Calculated properties

DD-RSH-CAM gives the Ag_Mg defect in huanzalaite (MgWO4) (1 in 4) (remark: doubtful) a calculated largest gap near E_F of 3.300 eV. In the lab, undoped MgWO4 (wolframite, P2/c) shows a band gap of 4.06 eV (direct, optical absorption). MACE-MPA-0 (machine-learned potential) gives a (1 0 0) slab of tetragonal VCo3Ni4 (I4/mmm) (5.2 Å film) a surface energy of 2.56 J m⁻². r²SCAN gives the Hf_Nb defect in tetragonal VNb2TaC4 (P4/mmm) (1 in 8) (remark: doubtful) a substitution energy of -0.83 eV. HSE06 predicts that the Cd_In defect in monoclinic InGa3N2Sb2 (C2) (1 in 4) has a substitution energy of 0.70 eV. PBEsol predicts that the V_Si^{0} defect (next to 2 C) in monoclinic GeSiC (Cm) (36-atom cell, from the pure elements) has a defect formation enthalpy ΔH_f of 2.04 eV. r2SCAN+rVV10 predicts that a (1 0 0) slab of orthorhombic BiInO3 (Pna2_1) (11.9 Å film) has a surface energy of 1.12 J m⁻². PBEsol gives a (1 1 0) slab of cubic HgSnBi2 (Fm-3m) (13.5 Å film) a surface energy of 0.29 J m⁻². HSE06 gives a (1 1 0) slab of orthorhombic TaNbCo (Fmmm) (8.5 Å film) (remark: doubtful: it includes the strain energy of another functional's geometry) a surface energy of 2.93 J m⁻².